amorphous In-Ga-Zn-O (In:Ga:Zn = 1:1:4), Zn atom (bonded to 4 O; 3.64 Å from the defect) at an O vacancy holding one H (charge -1; as H on metal; the missing O was bonded to 1 Ga and 2 Zn; nearest metals Ga at 1.9 Å, Zn at 2.0 Å, Zn at 2.5 Å, Zn at 3.5 Å and Zn at 3.6 Å)
functional: HSE06 on r2SCAN geometries
remark: such values missed their lab check; a learned potential made the glass; metals trap two of the electrons, and in HSE06 such forms are almost never as stable as charge +1; includes a lasting rearrangement of the glass
zinc-67 quadrupolar coupling C_Q: -10.2 MHz

amorphous InGaZnO4 of low density (5.53 g/cm³), Zn atom (neighbours O at 1.89, 2.16, 2.19 and 2.29 Å; H at 1.63 Å; nearest metal In at 2.92 Å; 1.63 Å from the defect) at interstitial H (charge -1; as H on metal; nearest metals Zn at 1.6 Å, In at 2.0 Å, Zn at 3.2 Å, Zn at 3.3 Å and In at 3.7 Å)
functional: DFT-r2SCAN
remark: such values missed their lab check; a learned potential made the glass; usually not the lowest form at this charge
zinc-67 quadrupolar coupling C_Q: -25.2 MHz
ηQ: 0.77

amorphous In-Zn oxide (In:Zn = 1:3), Zn atom (bonded to 4 O at 1.96 to 2.07 Å), defect-free, quenched sample 4
functional: HSE06 on r2SCAN geometries
remark: such values missed their lab check; a learned potential made the glass
zinc-67 quadrupolar coupling C_Q: 34.1 MHz

amorphous In-Ga-Zn-O (In:Ga:Zn = 4:2:3), Zn atom (bonded to 5 O at 1.99 to 2.14 Å), undefected host, quenched structure no. 1
functional: DFT-r2SCAN
remark: such values missed their lab check; a learned potential made the glass
zinc-67 quadrupolar coupling C_Q: -10.0 MHz
ηQ: 0.88

a-InZnO (In:Zn = 1:2), Zn atom (bonded to 4 O; 3.54 Å from the defect) at interstitial H (charge -1; as H on metal; nearest metals Zn at 1.6 Å, Zn at 1.8 Å, Zn at 2.3 Å, Zn at 3.1 Å and In at 3.3 Å)
functional: HSE06 on r2SCAN geometries
remark: such values missed their lab check; a learned potential made the glass; usually not the lowest form at this charge; includes a lasting rearrangement of the glass
zinc-67 quadrupolar coupling C_Q: 25.1 MHz

amorphous In-Ga-Zn-O (In:Ga:Zn = 1:3:2), Zn atom (bonded to 4 O at 1.93 to 2.05 Å) (the higher in coupling of 2 such), undefected host, quenched structure no. 2
functional: HSE06 on r2SCAN geometries
remark: such values missed their lab check; a learned potential made the glass
zinc-67 quadrupolar coupling C_Q: 25.9 MHz

a-InZnO (In:Zn = 1:1), Zn atom (bonded to 5 O at 1.98 to 2.14 Å), undefected host, quenched structure no. 2
functional: r2SCAN with semicore states
remark: such values missed their lab check; a learned potential made the glass
zinc-67 quadrupolar coupling C_Q: 14.9 MHz

amorphous In-Ga-Zn-O (In:Ga:Zn = 1:3:6), Zn atom (bonded to 4 O at 1.93 to 2.01 Å), undefected host, quenched structure no. 2
functional: HSE06 on r2SCAN geometries
remark: such values missed their lab check; a learned potential made the glass
zinc-67 quadrupolar coupling C_Q: 29.9 MHz